{"compound": "oxygen vacancy in 2:1:2 amorphous In-Ga-Zn oxide (In:Ga:Zn cation ratio)", "system": "S6 (161-atom structural model)", "method": "HSE06 (relaxed in HSE06)", "remark": "a learned potential made the glass; not checked against measurements; the highest saddle's energy is only estimated; corrected for the glass's own relaxation", "long-range migration barrier from the deepest site (charge +2) [eV]": 1.65}
{"compound": "interstitial H in amorphous Ga2O3", "system": "180-atom sample no. 2", "method": "HSE06 hybrid DFT", "remark": "a learned potential made the glass; the activation energy is too high, to judge by measurements", "long-range migration barrier from the deepest site (charge +1) [eV]": 1.22}
{"compound": "an O vacancy in amorphous In-Ga oxide (In:Ga = 1:2)", "system": "180-atom sample no. 6", "method": "HSE06 (relaxed in HSE06)", "remark": "a learned potential made the glass; not checked against measurements; corrected for the glass's own relaxation", "long-range migration barrier from the deepest site (charge +2) [eV]": 1.63}
{"compound": "oxygen vacancy (V_O) in amorphous gallium zinc oxide with Ga:Zn = 1:2", "system": "S4 (156-atom structural model)", "method": "r2SCAN meta-GGA", "remark": "a learned potential made the glass; not checked against measurements", "long-range migration barrier from the deepest site (charge +2) [eV]": 1.85}